Simulation summary

| formula | symmetry | case | theory | remark | result |
|---|---|---|---|---|---|
| aqueous cleavage of the Si-Sb bond of SiF3-SbH2 (a cluster model of antimony-doped silicon) by HF | - | 3 added explicit waters, c(etchant) = 1 mol/L, associative path instead of the lowest path located | LC-ωPBE-D3(BJ)/SMD//B3LYP-D4 | this method missed its lab check | Gibbs free energy of activation ΔG‡ at 25 °C for the greatest climb from the reactants or any previously reached minimum 60.0 kJ/mol |
| CH3C(CH)CH2* → CH3C(CH)CH* + H* on Al/Cu-terminated θ-CuAl2(101) | - | - | RPBE//rev-vdW-DF2 | the surface itself rearranges | E_a from the adsorbed reactant 1.33 eV |
| adsorbate-free Rh(111) | - | N atom (in C2H6N; bonded to 2 C, and to 2 Rh of the surface) of the adsorbed product of the step SiMe3* → SiMe2* + Me* (earlier: SiMe3(NMe2) dissociates at its bond to NMe2), at a coverage of 1.01/nm² | RPBE ΔSCF on r2SCAN+rVV10 geometries | its lab check passed, but had no case like this; the product may have lower forms | BE(N 1s) relative to the Fermi edge with single-line experimental calibration 398.45 eV |
| atomic Cl adsorbed on Si-terminated CoSi2(111) precovered with 1.8 PF3 per nm² | - | 1.12 nm² cell | rev-vdW-DF2 | this method missed its lab check on clean surfaces | adsorption energy E_ads (negative = bound) -3.17 eV; ΔE_ads relative to the clean surface (positive = weaker adsorption) 0.05 eV |
| Ca,Ta-codoped polar orthorhombic HfO2 (Pca2₁) with 6.25% Ca and 12.5% Ta on the cation sites | - | fully relaxed, one Hf26Ta4Ca2O64 special quasirandom structure (SQS), single-domain, x_1 along the long axis and x_3 along P, with P referenced to fluorite | GGA-PBEsol | not checked against measurements | piezoelectric tensor component e33 -1.25 C/m²; piezoelectric tensor component e31 -1.55 C/m²; piezoelectric tensor component e32 -1.36 C/m²; piezoelectric tensor component e15 -0.10 C/m²; piezoelectric tensor component e24 1.05 C/m² |
| single Al atom adsorbed on free-standing puckered SnS monolayer | - | - | rev-vdW-DF2 | the same atoms are lower as another defect; an unsure charge correction; such values missed their lab check | (−/2−) thermodynamic transition level above the valence band edge 2.11 eV; (−/2−) thermodynamic transition level below the conduction band edge -0.60 eV; vacuum-referenced (-1/-2) charge transition level -2.68 eV |
| bare Ge(100), with buckled dimers (p(2×2)) | - | band of the N-C stretch of CH2 bonded to C and N (2 modes per cell) at the reacting site after the step Hf(NEtMe)4 → Hf(NEtMe)3* + NEtMe*, 1.3 nm² cell | r2SCAN+rVV10 | the product may have lower forms | intensity-weighted band centre (harmonic) 844 cm⁻¹; harmonic wavenumber ν̃ of the deuterated analogue (D instead of H) 722 cm⁻¹ |
| gas-phase protolysis NbH3Cp2 + HCl → NbH2Cp2Cl + H2 | - | - | ωB97X-D3(BJ) | - | ΔS‡ (298 K, 1 bar, singlet path, vs. separated reactants) -128.5 J/(mol K); zero-point energy of the singlet transition state relative to the separated reactants 3.4 kJ/mol |
| amorphous In-Ga oxide (In:Ga = 2:1) | - | O atom (bonded to 3 In and 1 Ga; to 2 In and 1 Ga without the defect; 2.90 Å from the defect) at an O vacancy holding one H (charge +1; as H on metal; the missing O was bonded to 2 In and 2 Ga; nearest metals Ga at 1.8 Å, Ga at 2.6 Å, In at 2.7 Å, Ga at 3.5 Å and Ga at 3.5 Å) | r²SCAN | not checked against measurements; a learned potential made the glass; includes a lasting rearrangement of the glass; without the cell's charged background, about 0.2 eV higher per unit of positive charge; with the core hole its sign may differ | initial-state O 1s core-level shift (CLS) from the mean O binding energy in the defect-free film 0.46 eV; initial-state O 1s core-level shift (CLS) from the same atom's binding energy in the pristine structure 0.02 eV |
| hydroxylated monoclinic ZrO2(-111), with 2.3 terminal OH, 2.3 bridging OH and 2.3 H2O per nm² | - | C atom (in C2H5Zn; bonded to 2 H, C and Zn) of the adsorbed product of the step O-H* + ZnEt2 → O-ZnEt* + C2H6, coverage 0.75 per nm² | HSE06 ΔSCF on r2SCAN+rVV10 geometries | not checked against measurements; the product may have lower forms | C 1s chemical shift relative to C bonded to 2 H, C and Zn in gas-phase Zn(C2H5)2 -0.97 eV |
| 6-cation-layer (100) free-standing slab of GaN in the body-centred tetragonal (P42/mnm) phase | - | Miller indices referred to a 5.5 × 5.5 × 3.2 Å cell, 2×1 surface cell, 4 H2O adsorbed per 35 Å² cell on each surface | PBEsol on r2SCAN+rVV10 geometries | the same calculation in r2SCAN+rVV10 missed its lab check | surface formation energy (mean of both faces, relative to the crystal and free H2O at 0 K) -1.27 J m-2; binding energy per adsorbed H2O relative to the pristine film (negative for favorable binding) -1.349 eV |
| bcc W Σ3 (111)[1-10] symmetric tilt GB with Mg at the boundary | - | occupying W lattice sites, 2.87 solutes per nm² | PBEsol + Landauer transport | the same calculation in r2SCAN missed its lab check on pure metals' clean boundaries; the functionals differ widely on the added resistance; may not be converged | RA_doped − RA_clean -0.1 fΩ m²; RA 1.31 fΩ m²; ⟨R⟩, average electron reflection probability 55.0 %; Landauer conductance per unit area 0.4186 ×10¹⁵ S/m² |
| hydroxylated wurtzite ZnO(0001) (5.6 bridging OH/nm²) | - | O atom (in C5H13InNO; bonded to H and In, and to Zn of the surface; accepting an H bond from O) of the adsorbed product of the step O-InMe(dmp)* + H2O → O-In(OH)(dmp)* + CH4 (earlier: InMe2(dmp) binds at O-H and loses Me as CH4; dmp = 3-dimethylaminopropyl), at a coverage of 0.92/nm² | HSE06 ΔSCF on r2SCAN+rVV10 geometries | its lab check passed, but had no case like this; the slab has an unscreened polarization field; the slab's own field lowers the top's lines by roughly 0.2 eV against the substrate's; the product may have lower forms | E_B(O 1s) (adsorbate-free surface E_vac = 0, calibrated to one experimental line) 533.97 eV; O 1s binding energy shift relative to the substrate peak 0.86 eV |
| HfSSe-on-HfS2 bilayer, with the HfSSe layer ordered Se-Hf-S upward, going from AbC AbC to AbC BcA stacking by sliding | - | registry given bottom first, anions in caps, strained to a shared lattice constant a | r2SCAN+rVV10 | not checked against measurements | lattice constant a 3.656 Å; biaxial strain Δa/a_0 of the HfS2 sheet 0.80 %; biaxial strain, HfSSe layer with Se-Hf-S ordering from the bottom -0.83 %; magnitude of the electrostatic potential drop across a lone HfSSe layer on this lattice 0.040 V; change in electrostatic potential difference across the slab (vacuum above minus vacuum below) 29.8 mV; half the magnitude of the change in 2D out-of-plane polarization on switching 0.132 pC/m |
| CH3 on Al/Ru-terminated RuAl(110) | - | - | detailed balance with unit sticking on RPBE//rev-vdW-DF2 | the same calculation in rev-vdW-DF2 missed its lab check on binding energies | base-10 logarithm of the desorption rate constant in s⁻¹ at 200 °C 0.4; base-10 logarithm of the desorption rate constant in s⁻¹ at 300 °C 3.2; base-10 logarithm of the desorption rate constant in s⁻¹ at 400 °C 5.2 |
| HfO4Zr | Pc, monoclinic | Si-on-Hf substitution complexed with a Si-on-Hf substitution, polar orthorhombic phase, Hf and Zr in alternate (001) planes, charge -1, spin 1/2, about C1 symmetry, nucleus: Zr with 8 O at 2.15 to 2.62 Å, with the most spin | PBEsol on HSE06 geometries | not checked against measurements; this charge is never the stable one | e²qQ/h (⁹¹Zr) 44.6 MHz |
| interfacial Cr in the Cu(111)/N-TaN(0001) coincidence interface (N-terminated TaN, WC structure type) | - | interfacial solute density of one atom per 0.66 nm², 4:3 surface cells in coincidence at 30°, TaN side strained by -0.6% and -0.6% | r²SCAN | not checked against measurements; an idealized interface, with no sites tried inside the TaN; the two sides sheared, so it depends on the coverage; the fracture surfaces are metastable | fracture-surface segregation energy of a solute from a substitutional site in bulk Cu to the TaN fracture surface, negative if bound -2.22 eV |
| adsorbate-free Pd(111) | - | Mo atom (bonded to 6 C, and to Pd of the surface) of intact adsorbed Mo(CO)6, at a coverage of 0.95/nm² | r2SCAN ΔSCF on r2SCAN+rVV10 geometries | its lab check passed, but had no case like this; its calibration, in a metal, may not carry over; at best metastable, as a reacted form is lower; less sure for a transition metal in a compound | BE(Mo 3d5/2) relative to the Fermi edge with single-line experimental calibration 227.81 eV |
| zircon-type O4SiZr | - | Cr-on-Zr substitution | r²SCAN | - | Bader charge of the Cr atom in charge state +2 2.25 e; Bader charge of the Cr atom in charge state +1 2.21 e; Bader charge of the Cr atom in charge state 0 2.15 e; Bader charge of the Cr atom in charge state -1 1.96 e; Bader charge of the Cr atom in charge state -2 1.57 e |
| initially bare Si(111)-(2×2) adatom–rest-atom surface after adsorption of 0.7 HF per nm² | - | periodic surface cell, 1.53 nm² in area | r2SCAN+rVV10 | a rebuilt layer, which a real surface needn't reach; this method missed its lab check on level shifts | change in vacuum level on surface modification, aligned to the potential in the slab interior 0.05 eV |
| vacant O site near the boundary between a nitrided SiO2 film and the polar faces of the 4H polytype of SiC | - | 2.3 Å into the amorphous SiO2 from interface 1, the Si face, (0001), of 4H-SiC against nitrided SiO2, total charge +1, reaction: Si-H-Si → Si-Si + H on a nearby anion | HISS | one path at one site in one model; a higher saddle may be missing; not checked against measurements | E_a (forward) 3.06 eV |
| surface reaction HCOOH* → COOH* + H* over Ir(111) in the presence of 3.1 adsorbed acac groups per nm² | - | 1.61 nm² cell, acac: acetylacetonate | harmonic transition-state theory on r2SCAN+rVV10//rev-vdW-DF2 | the same calculation in rev-vdW-DF2 missed its lab check on clean surfaces' barriers; the layer has a lower arrangement that the search missed; counts from the reactant's rearranged layer; the top may be too high, as its layer is in a higher form than the reactant's; the search may have missed a lower arrangement of the layer; any barrier to entering the layer is left out | log₁₀ of the reaction probability per gas-surface collision at 300 °C, without blocking by the layer -1.2 |
| bare RuO2(110) | - | ordered monolayer of C6H6O (R-OH → RO* + H*, R = phenyl, H* on a surface anion), 5.1 molecules per nm², 2 per cell | BEEF-vdW on rev-vdW-DF2 geometries | this kind of calculation missed its lab check; r2SCAN+rVV10's magnetism here may be an artefact; such changes were mostly too negative; without spin, though the layer may be magnetic | ΔΦ -2.01 eV |
| α-cristobalite SiO2(101) with 4.9 Q³ silanols/nm² | - | P atom (in C4H12N2P; bonded to 2 N, and to O of the surface) of the adsorbed product of the step O-H* + P(NMe2)3 → O-P(NMe2)2* + HNMe2, at a coverage of 0.61/nm² | PBEsol ΔSCF on r2SCAN+rVV10 geometries | not checked against measurements; the product may have lower forms | core-level P 2p3/2 binding-energy shift (relative to P bonded to 3 N in gaseous P(NMe2)3) 1.35 eV |